DFT results

Formula, Symmetry, System, Theory, Remark, Result
orthorhombic Fe4CoNi3B4, "Amm2, no. 38", -, r²SCAN, -, D(E) averaged from about 0.4 eV below to about 0.4 eV above E_F 0.542 states/eV per atom; spin polarisation near the Fermi level -41.18 %; largest atomic spin magnetic moment 2.485 μ_B
KOsOBr4, -, "Ba-for-K substitution (Ba_K) in a sheet, sublattice concentration 1/4", PBEsol, "doubtful: the cells may be in different spin or electronic states, so their differences needn't come from the stated change", total spin magnetic moment of the cell 0.000 μ_B
tetragonal CrRu2Zn (1 1 0) surface, "P4/mmm, no. 123", 6.1 Å thick film, PBEsol, -, D(E) averaged from about 0.2 eV below to about 0.2 eV above E_F 1.021 states/eV per atom
orthorhombic BaBF5, "Amm2, no. 38", -, PBEsol, -, atomic volume 13.8 A^3/atom
TiMo2VS8, P3m1, "Se substituting for S (site 2 of 8), 1 in 24", PET-OMat-S (machine-learned potential), doubtful: it includes the strain energy of another functional's geometry, substitution energy E_sub 0.34 eV
Ba2SrZn2Ga2, R-3m, -, optB88-vdW, -, D(E) averaged from about 0.4 eV below to about 0.4 eV above E_F 0.731 states/eV per atom
rhombohedral BaSrTe2 (11-20) surface, "R3m, no. 160", 11.7 Å thick film, TM, -, calculated band gap 1.78 eV
trigonal CaMg3Al8, "P3m1, no. 156", -, r²SCAN, -, a-axis length 5.492 Å; cell length c 8.770 Å
rock-salt GaTe, "Fm-3m, no. 225", "S-for-Te substitution (S_Te), sublattice concentration 1/27", MACE-MPA-0 (machine-learned potential), -, substitution energy E_sub -0.13 eV
monoclinic Al5P2As3 (1 0 0) surface, "C2, no. 5", 17.7 Å thick film, HSE06, -, surface energy 1.63 J/m2
tetragonal BaCuCrAs2 (1 0 0) surface, "I-4m2, no. 119", 4.1 Å thick film, WC, -, work function φ 4.09 eV
tetragonal Ta5VPt2, "P-4m2, no. 115", -, MACE-MPA-0 (machine-learned potential), -, "Hill-averaged shear modulus G_H 107.5 GPa; isotropic Young's modulus in the Voigt–Reuss–Hill (VRH) scheme 285.9 GPa; maximum zone-centre phonon frequency ω_max of the modelled cell 178.1 cm⁻¹; mixing energy relative to V3Pt and Ta3Pt in the Pm-3n structure 1.226 meV/atom; ν_VRH 0.330; speed of sound (longitudinal, polycrystalline) 5.040 km/s"